Simulation summary

When the Al4Ni2PtCo(110) surface [P4mm] (film thickness 6.1 Å) is calculated with PBEsol, the net magnetization is 0.05 μB per atom. We ran HSE12s on the α-VSr2O4(100) surface (film thickness 5.7 Å) and found that its net magnetization is 0.14 μB per atom. We ran r2SCAN on the (010) surface plane of iron monoaluminide (FeAl) [Imma] (film thickness 8.0 Å) and found that its net magnetization is 1.22 μB per atom. We ran HSE06 on SmPdP [P63/mmc] and found that its net magnetization is 1.71 μB per atom.